r2SCAN+rVV10 run on hydroxylated hexagonal La2O3(0001), with 10.0 OH per nm², N atom (in C9H24HfN3; bonded to 2 C and Hf; accepting an H bond from O; one of 3 alike) of the adsorbed product of the step O-H* + Hf(NEtMe)4 → O-Hf(NEtMe)3* + HNEtMe, coverage 0.83 per nm² (remark: one of several forms of this termination; the surface is metastable, as it has a lower form; the product may have lower forms) finished: minimum bond distance r_min(N–C) = 1.45 angstrom, longest N-C bond distance = 1.46 angstrom, length of the N–Hf bond = 2.10 angstrom, acceptor···H separation in the H bond accepted from O–H = 2.05 angstrom, Δz above the uppermost heavy atom of the adsorbate-free surface = 2.4 angstrom
r2SCAN+rVV10 run on amorphous HfO₂ surface at a coverage of 6.7 OH per nm², N atom (bonded to 2 C and Ta, and to Hf of the surface) of intact adsorbed Ta(NMe2)5, coverage 0.84 per nm² (remark: one small patch, and a learned potential made the glass; a bond of the surface opens) finished: minimum bond distance r_min(N–C) = 1.47 angstrom, longest N-C bond distance = 1.48 angstrom, length of the N–Ta bond = 2.34 angstrom, N–Hf(surf) bond length = 2.41 angstrom, Δz above the uppermost heavy atom of the adsorbate-free surface = 0.9 angstrom
r2SCAN+rVV10 run on C-type (bixbyite) In₂O₃(111) without adsorbates, N atom (bonded to 2 C and Hf, and to In of the surface; one of 2 alike) of intact adsorbed Hf(NEtMe)4, coverage 0.56 per nm² finished: minimum bond distance r_min(N–C) = 1.47 angstrom, longest N-C bond distance = 1.49 angstrom, length of the N–Hf bond = 2.20 angstrom, N–In(surf) bond length = 2.31 angstrom, Δz above the uppermost heavy atom of the adsorbate-free surface = 1.3 angstrom
r2SCAN+rVV10 run on bare Cu(100) slab, N atom (in C6H18N3Sn; bonded to 2 C and Sn, and to Cu of the surface) of reacted Sn(NMe2)4 (split into C6H18N3Sn (on Cu) and C2H6N (on Cu)), coverage 0.99 per nm² (remark: other products may be lower) finished: minimum bond distance r_min(N–C) = 1.46 angstrom, longest N-C bond distance = 1.47 angstrom, length of the N–Sn bond = 2.20 angstrom, N–Cu(surf) bond length = 2.04 angstrom, Δz above the uppermost heavy atom of the adsorbate-free surface = 2.2 angstrom